Computed values

With PET-OMat-S (machine-learned potential), we obtain for LaAu2Ga2 (I4/mmm) a heat of formation of -0.7 eV per atom. With HSE06, we obtain for PtTiCuAl (P4_2/mmc) (remark: doubtful) a heat of formation of -0.7 eV per atom. With r2SCAN-L, we obtain for ZrAuIn (P63mc) a volume of 21 Å3/atom. Calculations on MgRh2PtB (P4/mmm) with SevenNet-l3i5 (machine-learned potential) yield a volume of 14 Å3/atom. With HSE06, we obtain for Ga5P3Se3 (Pmm2) a volume of 23 Å3/atom. With HSE06, we obtain for Ba2SrLaO4 (C2/m) a theoretical band-gap energy of 0.0 eV. With LDA, we obtain for Pb2SnCl6 (R-3m) a heat of formation of -1.2 eV per atom. With GGA-PBEsol, we obtain for CsAlH2 (Cmcm) a hole effective mass m_h* harmonically averaged over directions of 0.290 m₀, a VRH shear modulus G of 7.41 GPa, a modulus of elasticity (Hill average) of 19.48 GPa, a VRH Poisson's ratio of 0.314 and a v_L (polycrystal) of 3.042 km/s. Calculations on Na3VS2Se2 (Fmm2) with GGA-PBEsol yield an incompressibility of 25 GPa. Calculations on Nb4ZnSiC2 (P-6m2) (on the lattice of Nb4ZnAlC2) with N12 yield a theoretical band-gap energy of 0.0 eV. With HSEsol+SOC, we obtain for Pt2AgZn (Pmmm) a DOS near E_F (about ±0.2 eV) of 0.271 states/eV per atom and a Fermi-surface average of v_F of 9.618 10⁵ m/s. Calculations on In4BiSb2Se (I-42m) ((100) biaxial strain, ε = +2%) with HSE06 yield a theoretical band-gap energy of 0.0 eV. Calculations on VNb2 (I4/mmm) with optB88-vdW yield a DOS near E_F (about ±0.2 eV) of 1.619 states/eV per atom and a Fermi-surface average of v_F of 3.831 10⁵ m/s. With HSE06, we obtain for Ta3MoAu2 (Amm2) a heat of formation of -0.1 eV per atom. With SCAN, we obtain for D022 Pd3In (pressurized to 2.5 GPa) a DOS near E_F (about ±0.2 eV) of 0.379 states/eV per atom and a Fermi-surface average of v_F of 6.914 10⁵ m/s. Calculations on In5Ga2P3Bi4 (R3m) with GGA-PBEsol yield a DOS near E_F (about ±0.4 eV) of 0.212 states/eV per atom, a VRH shear modulus G of 14.90 GPa, a modulus of elasticity (Hill average) of 40.20 GPa, a second-order elastic constant C11 of 61.92 GPa, a second-order elastic constant C12 of 34.37 GPa and a second-order elastic constant C13 of 31.45 GPa.